Calculated properties

Compound  Case  Method  Remark  Energy change on moving the solute from a substitutional site in bulk CuAl2 to the segregation site [eV]
substitutional Ti on the Cu sublattice at the (211) twin boundary in θ-CuAl2  solute replacing Cu at 3.1 Å from the GB plane, coverage of 1 atom per 0.74 nm²  r2SCAN  not checked against measurements; a lower, rearranged form isn't counted  0.02